Simulation summary

Calculations on EuMoCoP2 [I-4m2, no. 119] with MACE-MPA-0 (machine-learned potential) yield a volume of 16.4 Å³ per atom.